C₂₆H₂₀O₄ [P-1] by r2SCAN+rVV10 → volume 9.4 Å³ per atom
GdN [Fm-3m] by DFT-r2SCAN → Young's modulus 276 GPa, Poisson ratio 0.21, density 9.24 g/cm³, hydrostatic bulk modulus 159 GPa, universal anisotropy index 0.00, bulk over shear modulus 1.40 [measured: density 9.1 g/cm³ (cubic, 298 K)]
Ga₂AgBaGe [Imm2] by DFT-r2SCAN → volume 22.7 Å³ per atom
In3Te2Se2 [C2/m] by r2SCAN+rVV10 → plasma frequency 3.48 eV, rms Fermi velocity 7.95 ×10⁵ m/s, resistivity times mean free path 33.4 ×10⁻¹⁶ Ω m², lowest plasma frequency 2.54 eV, highest plasma frequency 3.94 eV, resistivity times mean free path along best axis 26.2 ×10⁻¹⁶ Ω m²